Task: estimate the r2SCAN meta-GGA result for the neutral point defect V_S in tetragonal SSiZr (space group P4/nmm) (sulfur-rich environment).
Answer: defect formation energy 3.8 eV

Q: What does r2SCAN meta-GGA give for a neutral O vacancy in GdY7O12 (space group I212121) (site 8d at 0.13 0.1 0.14, O-rich)?
A: The defect formation energy is 7.0 eV.

Task: estimate the r2SCAN meta-GGA result for the neutral point defect V_S in orthorhombic CuHg2InS4 (space group Pmn21) (Wyckoff 2a, (x, y, z) = (0, 0.16, 0.65), S-rich chemical potentials).
Answer: defect formation energy 1.6 eV

Q: What does r2SCAN meta-GGA give for the neutral point defect V_Pt in tetragonal PtS (space group P42/m) (Wyckoff 2e, x = 0, y = 0, z = 0.25, platinum-rich growth conditions)?
A: The defect formation energy is 2.3 eV.

Task: estimate the r2SCAN meta-GGA result for the neutral point defect V_N in monoclinic Al2Ca3N4 (space group C2/c) (8f position, fractional coordinates 0.12, 0.32, 0.02, nitrogen-rich environment).
Answer: defect formation energy 4.8 eV

Task: estimate the r2SCAN meta-GGA result for the neutral point defect V_Cu in hexagonal Cu4Ge2Hf3 (space group P-62m) (Wyckoff 1a, (x, y, z) = (0, 0, 0), Cu-rich chemical potentials).
Answer: defect formation energy 1.1 eV

Task: estimate the r2SCAN meta-GGA result for the neutral point defect V_Nb in cubic InNb3 (space group Pm-3n) (niobium-rich environment) (remark: Another defect let the crystal relax to a form that is 4 meV per atom lower, so the crystal may be unstable, though in a metal so small a gain may come from the sampling of k-points).
Answer: defect formation energy 1.9 eV

Task: estimate the r2SCAN meta-GGA result for the neutral point defect Vac_C in trigonal CV2 (space group P-3m1) (carbon-rich environment).
Answer: defect formation energy 2.9 eV

Q: What does r2SCAN meta-GGA give for the neutral point defect V_Ge in tetragonal Ge3Nb5 (Wyck. 8h, x/a = 0.37, y/b = 0.87, z/c = 0, Ge-rich chemical potentials)?
A: The defect formation energy is 2.3 eV.

Task: estimate the r2SCAN+rVV10 result for a neutral Pb vacancy in rock-salt PbTe (space group Fm-3m) (Pb-rich).
Answer: defect formation energy 2.1 eV

Q: What does r2SCAN+rVV10 give for the neutral point defect V_Se in kawazulite (Bi2SeTe2) (selenium-rich environment)?
A: The defect formation energy is 2.4 eV.

Task: estimate the r2SCAN+rVV10 result for the neutral point defect V_Cu in orthorhombic CuGeO3 (space group Pmma) (copper-rich environment).
Answer: defect formation energy 3.5 eV

Task: estimate the r2SCAN+U result for the neutral point defect V_Mn in hexagonal InMnO3 (space group P63/mmc) (manganese-rich environment) (remark: Another defect let the crystal relax to a form that is 6 meV per atom lower, so the crystal is unstable at 0 K, and these numbers are for the undistorted form).
Answer: defect formation energy 6.6 eV

Q: What does r2SCAN meta-GGA give for the neutral point defect V_O in cubic Gd2O3 (space group Ia-3) (oxygen-rich environment)?
A: The defect formation energy is 6.8 eV.

Q: What does r2SCAN+U give for the neutral point defect V_O in orthorhombic O8W3 (space group Pbam) (4g site at (0.11, 0.99, 0), under O-rich conditions)?
A: The defect formation energy is 5.1 eV.

Q: What does r2SCAN+rVV10 give for a neutral Cd vacancy in MgHg2CdTe4 (space group I-42m) (Cd-rich)?
A: The defect formation energy is 2.5 eV.

Task: estimate the r2SCAN meta-GGA result for the neutral point defect V_Hg in cubic HgTb (space group Pm-3m) (mercury-rich environment).
Answer: defect formation energy 1.8 eV

Q: What does r2SCAN meta-GGA give for a neutral Rh vacancy in CeRh3 (space group Pm-3m) (Rh-rich)?
A: The defect formation energy is 1.3 eV.

Task: estimate the r2SCAN meta-GGA result for a neutral Ge vacancy in Ni5Ge3 (space group C2/c) (site 8f at 0.15 0.07 0.55, Ge-rich).
Answer: defect formation energy 2.0 eV

Q: What does r2SCAN meta-GGA give for a neutral Ni vacancy in Ni3B (space group Pnma) (site 8d at 0.18 0.06 0.66, Ni-rich)?
A: The defect formation energy is 1.5 eV.

Task: estimate the r2SCAN meta-GGA result for the neutral point defect V_Zn in orthorhombic N3PZn2 (space group Cmc21) (zinc-rich environment).
Answer: defect formation energy 4.6 eV

Task: estimate the r2SCAN meta-GGA result for the neutral point defect V_Mn in tetragonal Ge2LaMn2 (space group I4/mmm) (manganese-rich environment).
Answer: defect formation energy 1.4 eV

Task: estimate the r2SCAN meta-GGA result for a neutral Ag vacancy in Ag2InBSe4 (space group I-4) (site 2c at 0 0.5 0.25, Ag-rich).
Answer: defect formation energy 0.5 eV

Q: What does r2SCAN meta-GGA give for a neutral Si vacancy in Ti4GeSi7 (space group P-1) (site 2i at 0.17 0.62 0.78, Si-rich)?
A: The defect formation energy is 0.6 eV.